glassy Si0.289C0.373N0.337:H (17 at.% H, mass density 2.571 g cm⁻³); r2SCAN+rVV10 (remark: a learned potential made the glass); c_v (harmonic, 500 K): 1.15 J/(g K); c_v (harmonic, 600 K): 1.26 J/(g K)
amorphous Si79B21 oxynitride with 29% N; r2SCAN+rVV10 (remark: a learned potential made the glass); c_v (harmonic, 100 K): 0.235 J/(g K); c_v (harmonic, 150 K): 0.388 J/(g K); c_v (harmonic, 200 K): 0.523 J/(g K); c_v (harmonic, 250 K): 0.641 J/(g K); c_v (harmonic, 300 K): 0.742 J/(g K); c_v (harmonic, 400 K): 0.898 J/(g K)
glassy silicon lanthanum zirconium oxide (Si0.39La0.31Zr0.3O1.845); r2SCAN+rVV10 (remark: a learned potential made the glass); c_v (harmonic, 100 K): 0.195 J/(g K); c_v (harmonic, 150 K): 0.288 J/(g K); c_v (harmonic, 200 K): 0.359 J/(g K); c_v (harmonic, 250 K): 0.414 J/(g K); c_v (harmonic, 300 K): 0.456 J/(g K); c_v (harmonic, 400 K): 0.514 J/(g K)
glassy ITO (In:Sn = 59:41); r2SCAN+rVV10 (remark: a learned potential made the glass); c_v (harmonic, 500 K): 0.424 J/(g K); c_v (harmonic, 600 K): 0.437 J/(g K)
glassy S-Ga-Ge-Se (20 at.% Ga, 16 at.% Ge and 14 at.% Se, balance S); r2SCAN+rVV10 (remark: a learned potential made the glass); c_v (harmonic, 500 K): 0.455 J/(g K); c_v (harmonic, 600 K): 0.461 J/(g K)
glassy zirconium aluminum oxide (Zr0.67Al0.33O1.835); r2SCAN+rVV10 (remark: a learned potential made the glass); c_v (harmonic, 500 K): 0.625 J/(g K); c_v (harmonic, 600 K): 0.649 J/(g K)
glassy Se-Sb-S-Ge (20 at.% Sb, 16 at.% S and 14 at.% Ge, balance Se); r2SCAN+rVV10 (remark: a learned potential made the glass); c_v (harmonic, 100 K): 0.214 J/(g K); c_v (harmonic, 150 K): 0.256 J/(g K); c_v (harmonic, 200 K): 0.278 J/(g K); c_v (harmonic, 250 K): 0.290 J/(g K); c_v (harmonic, 300 K): 0.297 J/(g K); c_v (harmonic, 400 K): 0.304 J/(g K)
non-crystalline W-Ta-Ir (38 at.% Ta and 8 at.% Ir, balance W); r²SCAN (remark: a learned potential made the glass; some cells are partly ordered); c_v (harmonic, 100 K): 0.100 J/(g K); c_v (harmonic, 150 K): 0.118 J/(g K); c_v (harmonic, 200 K): 0.125 J/(g K); c_v (harmonic, 250 K): 0.129 J/(g K); c_v (harmonic, 300 K): 0.131 J/(g K); c_v (harmonic, 400 K): 0.133 J/(g K)
glassy Sn-Si-Zn-O (cation ratio Sn:Si:Zn = 80:12:8); r2SCAN+rVV10 (remark: a learned potential made the glass); c_v (harmonic, 100 K): 0.164 J/(g K); c_v (harmonic, 150 K): 0.246 J/(g K); c_v (harmonic, 200 K): 0.311 J/(g K); c_v (harmonic, 250 K): 0.361 J/(g K); c_v (harmonic, 300 K): 0.398 J/(g K); c_v (harmonic, 400 K): 0.447 J/(g K)
non-crystalline Fe-Co-B (24 at.% Co and 16 at.% B, balance Fe); r²SCAN (remark: a learned potential made the glass; some cells are partly ordered); c_v (harmonic, 500 K): 0.479 J/(g K); c_v (harmonic, 600 K): 0.486 J/(g K)
amorphous Sn29Zn29In28Ge14 oxide; r2SCAN+rVV10 (remark: a learned potential made the glass); c_v (harmonic, 500 K): 0.476 J/(g K); c_v (harmonic, 600 K): 0.491 J/(g K)
glassy Sb-Te (47 at.% Te, balance Sb); r2SCAN+rVV10 (remark: a learned potential made the glass); c_v (harmonic, 500 K): 0.199 J/(g K); c_v (harmonic, 600 K): 0.199 J/(g K)